Computed values

compound  space group  case  functional  mean atomic volume [Å³/atom]
CdTl₄Sb₄Se  R3m  -  r²SCAN  35.9
CoNiAgIr  Pmm2  under uniaxial strain of -1% in the [010] direction  GGA-PBEsol  13.1
Ti₂IrCo₅  Amm2  -  r2SCAN+rVV10  11.7
SrMgS₂O₈  R3̄  -  HSE  12.0
L12 NbRu₃  -  -  SCAN  14.4
In₅N₂P₂As  R3m  (0001)-plane biaxial strain: +0.8%  PET-MAD-S 1.6 (machine-learned potential)  22.0
Sr3ZnN2O  P4/mmm  -  vdW-DF2  19.8
Mo2SnS2Se4  P3m1  -  rVV10  22.5
Y₂Si₃Al₃  Pmmm  -  DFT-LDA  17.5
Sc₂GaAlN₄  P4/mmm  (001)-plane biaxial strain: +2.4%  PET-OMat-S+D3(BJ) (machine-learned potential)  10.6
TaW₃Mo₄  Pmmm  (100)-plane biaxial strain: +0.75%  r²SCAN  16.1
Ga4As2PSb  I-4  -  HSE  23.6
FePt2Ni  C2/m  -  MACE-MPA-0 (machine-learned potential)  13.8
Cu₃Ni  I4/mmm  -  PET-OMat-S (machine-learned potential)  11.5
Zn₃CdS₂Se₂  Cm  -  PET-OMat-S (machine-learned potential)  23.4
Cd2AlNO2  Cmc21  -  MACE-MPA-0 (machine-learned potential)  14.3